crystal & space group & system & method & remark & result & experiment \\
\hline
rhombohedral BiFeO3 & - & - & DFT-HSE06 & - & calculated widest gap near the Fermi level 3.443 eV; calculated gap between filled and empty levels 3.443 eV; largest spin moment on one atom 4.065 μB & ordered moment = 3.8 μB (for Fe, approximate) \\
monoclinic Ag3Al & C2/c & (0 0 1) surface, t_film = 4.7 Å & DFT-r2SCAN & - & mean distance to the nearest neighbour 2.817 Å; distance between the film's outermost nuclei 2.585 Å; shortest distance between two atoms 2.811 Å & - \\
Mg2Pd5Al & Pbam & (100) surface, 8.1 Å film & HISS & - & calculated band gap 0.00 eV & - \\
tetragonal SrCaTi2O6 & I-42m & (1 0 0) surface, t_film = 8.1 Å & DFT-r2SCAN & - & electron affinity 3.56 eV & - \\
tetragonal Mg4Cu5Zn & P4/mmm & (1 1 0) surface, t_film = 6.5 Å & HSEsol & doubtful: it includes the strain energy of another functional's geometry & surface energy 1.14 J/m² & - \\
tetragonal CsRu2As2 & I4/mmm & (1 0 1) surface, t_film = 3.9 Å & r2SCAN+D3(BJ)-ATM & - & work function 4.15 eV & - \\
Ti2Fe3Pt4 & C2/m & (001) surface, 23.0 Å film & DFT-HSE06 & - & calculated band gap 0.00 eV & - \\
triclinic K2PbSSe & P-1 & Sb substituting for Se, substituted fraction x = 1/6 & GAM & - & net spin moment of the cell 1 μB; largest spin moment on one atom 0.210 μB & - \\
1T-HfSe2 & - & nanosheet, number of layers: 2 & DFT (LDA) & - & electron effective mass 0.32 electron masses & - \\
tetragonal ScPt5Pd2 & I4/mmm & neutral Sc vacancy, 32-atom supercell, referenced to the pure elements & DFT-r2SCAN & - & formation energy 5.24 eV & - \\
chalcopyrite CuBS2 & - & Cd substituting for Cu, substituted fraction x = 1/10 & DFT-r2SCAN & - & lattice constant a 5.042 Å; lattice constant c 9.016 Å; mean distance from the doped site to its 4 nearest neighbours 2.461 Å; change in volume per atom 1.886 % & - \\
monoclinic CaAl2O4 & P21/m & Pb substituting for Al (site 1 of 2), substituted fraction x = 1/8 & DFT (LDA) & - & calculated gap between filled and empty levels 0.000 eV & - \\
tetragonal HfTaGe & P4/nmm & (1 0 0) surface, t_film = 9.5 Å & r2SCAN+SOC & - & calculated band gap 0.00 eV & - \\
In3Se2S2 & R3m & neutral In vacancy (site 2 of 4), 28-atom cell & DFT (LDA) & - & density of states within about 0.4 eV of the Fermi level 0.153 states/eV per atom & - \\
triclinic PbCd2Hg2Se5 & P1 & neutral Hg on the Se site (next to 3 Cd and 1 Hg), periodic cell with 30 atoms & DFT-r2SCAN & - & calculated widest gap near the Fermi level 1.086 eV; calculated gap between filled and empty levels 1.086 eV & - \\
rhombohedral MgIn2HfO6 & R3 & Ga substituting for In (site 1 of 2), substituted fraction x = 1/8 & DD-PBE0+SOC & - & calculated widest gap near the Fermi level 4.975 eV; calculated gap between filled and empty levels 4.975 eV & - \\
triclinic Sc7Ga5Ge6O30 & P1 & - & AM05 & doubtful: it includes the strain energy of another functional's geometry & energy of mixing from Sc2GeO5 and Ga2GeO5 in the C2/c structure 23.63 meV/atom & - \\
monoclinic W4MoSi10 & C2/m & (1 0 0) surface, t_film = 8.3 Å & SCAN+rVV10 & - & density of states within about 0.2 eV of the Fermi level 0.401 states/eV per atom & - \\
tetragonal IrNi3 & P4/mmm & (1 1 0) surface, t_film = 5.5 Å & r2SCAN+rVV10 & doubtful: it includes the strain energy of another functional's geometry & surface energy 2.94 J/m² & - \\
Ta4IrC2 & Cmcm & neutral Ta-on-Ir antisite, 42-atom cell & rev-vdW-DF2 & - & density of states within about 0.4 eV of the Fermi level 0.462 states/eV per atom & - \\
tetragonal BaRuIrGe2 & I-4m2 & (1 0 0) surface, t_film = 12.8 Å & TASK & - & density of states within about 0.2 eV of the Fermi level 0.381 states/eV per atom & - \\
InGa4PSb4 & R3m & (11-20) surface, 8.6 Å film & BLYP & doubtful: it includes the strain energy of another functional's geometry & surface energy 0.22 J/m² & - \\
tetragonal TaNbW2 & P4/mmm & Hf substituting for Ta, substituted fraction x = 1/8 & r2SCAN+SOC & - & density of states within about 0.4 eV of the Fermi level 0.797 states/eV per atom & - \\
Ba3TaSn2O9 & P4/mmm & F substituting for O (site 4 of 4), 1 in 18 & DFT-r2SCAN & - & density of states within about 0.4 eV of the Fermi level 0.120 states/eV per atom & - \\
cubic TiRhCoSn & F-43m & Ga substituting for Sn, substituted fraction x = 1/8 & r2SCAN+rVV10 & not the ground state & density of states within about 0.4 eV of the Fermi level 0.263 states/eV per atom; spin polarisation near the Fermi level 82.72 %; net spin moment of the cell 15 μB; largest spin moment on one atom 1.604 μB & - \\
monoclinic Cu7Al3 & C2/m & (1 1 0) surface, t_film = 10.7 Å & DFT (LDA) & - & calculated band gap 0.00 eV & - \\
A15 Cr & - & substitutional Al (12-fold site), substituted fraction x = 1/32 & LAK & - & density of states within about 0.4 eV of the Fermi level 0.735 states/eV per atom & - \\
Pd3V2S8 & - & nanosheet & DFT-PBEsol & - & electron affinity 5.08 eV & - \\
tetragonal Mg4GaSn & P4/mmm & - & DFT-HSE06 & - & density of states within about 0.4 eV of the Fermi level 0.300 states/eV per atom & - \\
tetragonal CsBrF & I4/mmm & - & RS-DDH & - & calculated band gap 5.68 eV & - \\
LaAuS2 & Pc & Te substituting for S (next to 2 Au), 1 in 16 & DFT-HSE06 & - & lattice constant a 4.502 Å; lattice constant b 9.424 Å; lattice constant c 7.166 Å; mean distance from the doped site to its 2 nearest neighbours 2.561 Å; change in volume per atom 2.127 % & - \\
trigonal CoCu3In6 & P3m1 & neutral Co interstitial, 30-atom supercell, referenced to the pure elements & r2SCAN+rVV10 & - & formation energy 0.93 eV & - \\